DFT results

Compound, Space group, Theory, Enthalpy of formation [eV per atom]
cubic Na6SbOI, F-43m, r²SCAN+rVV10, -0.98